Computed values

Q: What does r2SCAN meta-GGA give for interstitial H in a stack of monoclinic HfO2(010) sandwiched between W(110) electrodes (sheet concentration of 9.4×10¹³ cm⁻² in monoclinic-phase HfO2, located 10.2 Å from the electrode's outer atomic plane at interface 2) (remark: one site in one model; only one void was searched; not checked against measurements)?
A: The formation energy with the electron reservoir at the electrode Fermi level and H2 molecules as the atomic reservoir is 1.41 eV.

Task: estimate the r2SCAN meta-GGA result for H at an interstitial site in amorphous InGaZnO4 formed by cooling at 3 K/ps (defect charge 0, H bridging Zn and In at 1.74 and 2.45 Å respectively, H to nearest O 2.28 Å) (remark: a learned potential made the glass).
Answer: Bader charge of the hydrogen atom -0.16 e

Task: estimate the PBE0-D3(BJ)//ωB97X-D3(BJ) result for the gas-phase dissociation GaClBr2 → GaClBr + Br (remark: not checked against measurements).
Answer: bond dissociation energy at 0 K 3.48 eV

Task: estimate the RPBE result for the fcc Al Σ9 (221)[1-10] symmetric tilt GB (remark: the same calculation in r2SCAN missed its lab check).
Answer: grain-boundary energy, γGB 0.450 J/m^2

Task: estimate the RPBE on rescaled r2SCAN geometries result for one chlorine atom captured by a single vacancy in Ru (ruthenium metal) [P63/mmc, #194] (relative to the vacancy-free host, Cl adjacent to 9 Ru, HCl as Cl source and H2 as by-product) (remark: not checked against measurements).
Answer: heat of solution without zero-point correction 4.75 eV and zero-point-corrected dissolution energy (zero-point term from r²SCAN) 4.74 eV

Q: What does optB88-vdW//r2SCAN+rVV10 give for the reaction O-H* + MoO2Cl2 → O-MoO2Cl* + HCl at a full inhibitor layer of trimethoxy(propyl)silane (bound by Si(nPr)(OMe)3 + H* → SiC5H13O2* + CH4O; 2.5 per nm²), less one molecule per cell, on OH-terminated amorphous HfO2 (6.7 OH nm⁻²) (surface cell area 1.19 nm²) (remark: not checked against measurements; an unconfirmed saddle; one patch of a glass that a learned potential made)?
A: The transition-state level, with the zero of energy at the separated reactants is -0.80 eV, the ETS − EIS, with the adsorbed state as initial state (IS) is 0.76 eV and the shift of the transition-state energy by the inhibitor, inhibited less uninhibited surface, each at its best site is 0.17 eV.

Task: estimate the r2SCAN + T-matrix and Boltzmann transport result for Al at an interstitial site in GaAs (gallium(III) arsenide) (BTE-RTA, T = 300 K, q = +1, n_def = 1e20 cm⁻³, carrier-phonon scattering not included) (remark: this method missed its lab check on dopants that give free carriers; the defect's scattering is probably a little low).
Answer: 50% accumulation frequency of the lattice thermal conductivity 1.3 THz and phonon mean-free-path threshold below which 50% of heat conduction occurs 290 nm

Task: estimate the DD-RSH-CAM result for a Sr substitutional on Ga in GaN (gallium(III) nitride) (remark: this method missed its lab check on levels).
Answer: luminescence band width at room temperature for capture of an electron by the defect with charge 0 0.52 eV

Task: estimate the PBEsol on HSE06 geometries result for W at an interstitial site in alpha-aluminium oxide [R-3c, #167] (charge +1, spin 1/2, about Ci symmetry, nucleus: Al with 6 O at 1.83 to 1.98 Å, 3.68 Å from the atom with the most spin, mean of 2 alike).
Answer: Voronoi atomic spin population ρ 0.003 electrons

Q: What does rev-vdW-DF2//r2SCAN+rVV10 give for the reaction MoCl5 → MoCl5* (between the inhibitors) at a full inhibitor layer of ethanol (bound by EtOH → C2H5O* + ½ H2; 6.7 per nm²) on W(110) (clean surface) (surface cell area 1.48 nm²) (remark: not checked against measurements; the inhibitors move aside, over an unknown barrier; the top may be a constrained point on the way into the layer)?
A: The transition-state level, with the zero of energy at the separated reactants is 0.16 eV.

Task: estimate the B3LYP-D4/C-PCM with no outer waters result for [Cu(CH2N5)(H2O)5]+ in water (octahedral, doublet, ligand bound by 1 ring N; ligand, in any protonation state: 5-aminotetrazolate).
Answer: O–H bond length for the most positively charged H 0.972 Å, vibrational ZPE 462.5 kJ mol⁻¹ and Cu coordination number 6

Task: estimate the r2SCAN meta-GGA result for Ar hopping between interstitial positions in beta-gallia [C2/m, #12] (path: the lowest for long-range travel along one line, charge 0) (remark: not checked against measurements).
Answer: migration energy 0.32 eV, migration volume (positive if pressure raises the barrier) 0.3 Å3, strain derivative of the migration barrier for biaxial strain in the (001) plane (tensile positive) -7 meV/% and change in migration barrier per unit tensile strain, uniaxial stress along [100] 7 meV/%

Task: estimate the DD-PBE0 on HSE06 geometries result for a pair made of a F substitutional on O and a Si vacancy defect in α-quartz silicon dioxide [P3221, #154] (charge 0, spin 1/2, about C1 symmetry, nucleus: Si with 4 O at 1.61 to 1.65 Å, 1.65 Å from the atom with the most spin).
Answer: Voronoi atomic spin population ρ -0.002 electrons

Q: What does r2SCAN+rVV10 give for one HF molecule in Si28B6P4O75 model of BPSG with three B and two P for every 14 Si (guest at the saddle point, in the migration bottleneck of one glass model, centred 2.22 Å from the nearest atom before gas insertion, tightest contact H to O 2.35 Å) (remark: the glass is a bond-switching model; for the intact gas, which may also react with the glass)?
A: The overall charge on the molecule by Bader partitioning is -0.02 e, the internuclear distance of the molecule's bond is 0.935 Å, the largest single-atom displacement of the glass network is 0.65 Å and the energy cost of deforming the glass is 0.13 eV.

Q: What does r2SCAN+rVV10 give for cerium-doped Hf0.5Zr0.5O2 in the polar Pca2_1 phase, Ce on 6.25% of cation sites ((001) growth plane, +1% biaxial strain, disorder represented by a single quasi-random Hf15Zr15Ce2O64 supercell)?
A: The Q_Bader(Ce), mean is 2.42 e, the Q_Bader(Hf), mean is 2.73 e, the Q_Bader(Zr), mean is 2.69 e and the Q_Bader(O), mean is -1.35 e.

Task: estimate the ωB97M-V//ωB97X-D3(BJ) result for the gas-phase electron-impact dissociative ionization e + MoF(OH) → Mo(OH)⁺ + F + 2e (remark: not checked against measurements).
Answer: thermochemical threshold Eth(0 K) 12.80 eV

Q: What does DFT-LDA give for NaCl-type GaN with 4.17% Zn and 4.17% Zr substitution on the cation sublattice (fully relaxed, single Ga44Zn2Zr2N48 SQS) (remark: the same calculation in r2SCAN+rVV10 missed its lab check)?
A: The relative energy (wurtzite phase = 0) is 781.7 meV per formula unit.

Task: estimate the r2SCAN+rVV10 result for one Fe atom on free-standing monolayer 1T-TiS2 with one S vacancy in the upper face (where it lands from below) (remark: this method missed its lab check).
Answer: Δz from the sheet mid-plane (positive upward) -1.59 Å

Q: What does rev-vdW-DF2 give for a parallel bilayer of H-MoTe2 in AbA AbA stacking (with -1% biaxial strain applied, stacking notation starts at the bottom, capitals mark anions) (remark: not checked against measurements; sensitive to the choice of valence shells)?
A: The energy relative to AbA BcB stacking is 87.69 meV per unit cell and the interlayer separation measured between the facing planes of atoms is 4.172 Å.

Q: What does TASK give for an O vacancy with added N near the interface of amorphous Al2O3 on amorphous InGa3Zn2O8 (1.1 Å into the amorphous InGa3Zn2O8 from interface 1) (remark: one site in one model; a metastable level in HSE06; the glass itself may hold the carrier; the same calculation in HSE06 missed its lab check)?
A: The Fermi level above the amorphous InGa3Zn2O8 VBM at which charge states 0 and -1 have equal formation energy is 0.56 eV.

Task: estimate the r2SCAN+rVV10 result for Sc-doped polar orthorhombic HfO2 (Pca2₁) with Sc on 6.25% of cation sites and charge-compensating vacancies on 1.56% of O sites ((111) growth plane, 0% biaxial strain, disorder represented by a single quasi-random Hf30Sc2O63 supercell).
Answer: Q_Bader(Sc), mean 2.12 e, Q_Bader(Hf), mean 2.73 e and Q_Bader(O), mean -1.37 e

Task: estimate the RPBE ΔSCF on r2SCAN+rVV10 geometries result for a C atom (in C2H5; bonded to 3 H and C; one of 2 alike) of reacted GaEt3 (split into C2H5Ga (on Rh) and 2 × C2H5 (on Rh)) on bare Rh(111) (coverage 1.01 per nm²) (remark: its lab check passed, but had no case like this; other products may be lower).
Answer: C 1s binding energy (referenced to the Fermi level, calibrated to one measured line) 284.27 eV

Q: What does PBEsol ΔSCF on r2SCAN+rVV10 geometries give for a C atom (in C6H16NSi; bonded to H, N and 2 C; one of 2 alike) of reacted SiH3(NiPr2) (split into C6H16NSi (on Mo) and H (on Mo)) on bare Mo(110) slab (adsorption density 0.89 nm⁻²) (remark: not checked against measurements; other products may be lower; the hole is probably overscreened in this small cell; a charge-transfer final state, so the main line may lie higher)?
A: The core-level C 1s binding-energy shift (relative to C bonded to H, N and 2 C in gaseous SiH3(NiPr2), after adding the adsorbate-free surface's work function) is -0.61 eV.

Q: What does ωB97M-V//ωB97X-D3(BJ) give for dissociative electron capture by gaseous ZrCl2(OH)2 to form the ZrCl2(OH)⁻ anion and neutral OH (remark: not checked against measurements)?
A: The thermochemical threshold Eth(0 K) is 4.37 eV.